Calculated properties

Formula; System; Theory; Reactant Cr-O distance to the leaving group [angstrom]; Reactant Cr-N distance to the leaving group [angstrom]; Σ(Wiberg-Mayer bond orders) to the leaving ligand; Bader charge of the leaving ligand in the reactant [e]; Unrelaxed electronic dissociation energy [kJ mol⁻¹]
gas-phase reaction Cr(dmamp)3 → Cr(dmamp)2 + dmamp; dmamp: 1-dimethylamino-2-methyl-2-propoxo; PBE0-D3(BJ); 1.925; 2.277; 0.76; -0.64; 496